When the aqueous cleavage of the Si-Si bond of Si(SiH3)F2-SiH3 (a cluster model of silicon) by OH⁻ (1 further explicit water, etchant at 1 mol/L, associative path) is calculated with PBE0-D3(BJ)/SMD//B3LYP-D4 (remark: this method missed its lab check; the change with temperature is unreliable; with so few waters the barrier may be far off), the log10 k (Eyring, per bond, k in s⁻¹, 80 °C, 1 M etchant) is 7.1.